First-principles data

Calculations on the point defect I_S in 2H-MoS2 [P63/mmc, #194] with DD-RSH-CAM (remark: a charge may not be stable; this method missed its lab check) yield a lower limit of the stable charge states of -1 e.

Calculations on the point defect As_i in antimonselite (Sb2Se3) with DD-RSH-CAM (remark: a lower state may be missing; a charge may not be stable; a further charge may be stable; this method missed its lab check) yield a lower limit of the stable charge states of -3 e.